Calculated properties

* Co substituting for Al at the Σ3 (112)[1-10] symmetric tilt grain boundary in CsCl-type NiAl, with 4.98 solute atoms per square nanometre: r2SCAN (remark: the solute changed the boundary's structure) smallest distance between an cobalt atom and any aluminum atom 2.42 Å, smallest distance between an cobalt atom and any nickel atom 2.48 Å, QTAIM (Bader) atomic charge of the Co solute -0.54 e, additional expansion perpendicular to the boundary plane vs. the clean boundary -0.07 Å